1. trigonal Pt3S2Se4 (P3m1), neutral Pt vacancy defect (site 3 of 3), 36-atom cell: SCAN DOS within ~0.4 eV of E_F 0.328 states/eV per atom